{"compound": "monoclinic C8 Si5 Ta3", "space_group": "Pm, monoclinic", "system": "neutral Si vacancy (site 4 of 5), simulation box of 32 atoms", "method": "DFT-PBEsol", "density of states N(E) averaged over approximately EF ± 0.4 eV [states/eV per atom]": 0.232}
{"compound": "monoclinic Cl1 Cr2 F2 I5 Tl4", "space_group": "C2/m, monoclinic", "method": "DFT-PBEsol", "density of states N(E) averaged over approximately EF ± 0.4 eV [states/eV per atom]": 0.199, "spin polarization near the Fermi level [%]": 96.24, "G_Hill [GPa]": 7.62, "aggregate Young's modulus Y (VRH) [GPa]": 20.99, "highest Γ-point phonon frequency of the simulation cell [cm⁻¹]": 375.8, "maximum atom-resolved spin moment [Bohr magnetons]": 3.256}
{"compound": "orthorhombic Ca3 Cu1 Pt3", "space_group": "Cmcm, orthorhombic", "system": "neutral Ca vacancy (14-fold site), simulation box of 42 atoms", "method": "DFT-r2SCAN", "density of states N(E) averaged over approximately EF ± 0.4 eV [states/eV per atom]": 0.401}
{"compound": "Ca3MgIn12", "space_group": "P4/mmm", "system": "neutral Mg-on-Ca antisite (site 1 of 2), 32-atom cell", "method": "DFT-PBEsol", "density of states N(E) averaged over approximately EF ± 0.4 eV [states/eV per atom]": 0.473}
{"compound": "Ca5In", "space_group": "P-1", "method": "r2SCAN+SOC", "density of states N(E) averaged over approximately EF ± 0.4 eV [states/eV per atom]": 0.821}
{"compound": "NbW4S10", "space_group": "Cm", "method": "HSE06+D3(BJ)", "density of states N(E) averaged over approximately EF ± 0.4 eV [states/eV per atom]": 0.176}
{"compound": "Zr4C3O", "space_group": "Cmmm", "system": "F substituting for O, 1 in 4", "method": "DFT-HSE06", "density of states N(E) averaged over approximately EF ± 0.4 eV [states/eV per atom]": 0.208}
{"compound": "Y8Ge5Te", "space_group": "I-4", "system": "Bi substituting for Ge (site 1 of 2), 1 in 10", "method": "r2SCAN+rVV10+SOC", "density of states N(E) averaged over approximately EF ± 0.4 eV [states/eV per atom]": 0.708}
{"compound": "trigonal Co7 Rh5", "space_group": "P3m1, trigonal", "system": "Ag on the Rh site (site 4 of 5), 6.67% Ag doping", "method": "HISS", "remark": "doubtful: the run may have ended in a false, metastable or unconverged electronic or spin state", "density of states N(E) averaged over approximately EF ± 0.4 eV [states/eV per atom]": 0.371, "spin polarization near the Fermi level [%]": -17.85, "total spin magnetic moment of the cell [Bohr magnetons]": 52.74}
{"compound": "monoclinic Cu1 Rb1 Te3", "space_group": "C2/c, monoclinic", "system": "Cd on the Cu site, substituted fraction x = 1/6", "method": "DFT-r2SCAN", "density of states N(E) averaged over approximately EF ± 0.4 eV [states/eV per atom]": 0.338}
{"compound": "monoclinic Au3 Ge1 Sr1", "space_group": "C2/m, monoclinic", "system": "neutral interstitial Sr, simulation box of 30 atoms", "method": "DFT-HSE06", "remark": "doubtful: the average over energy may be far from the value at the Fermi level itself, and can even change the other way", "density of states N(E) averaged over approximately EF ± 0.4 eV [states/eV per atom]": 0.324}
{"compound": "Yb4As3", "space_group": "I-43d", "method": "HSE12s", "density of states N(E) averaged over approximately EF ± 0.4 eV [states/eV per atom]": 0.552}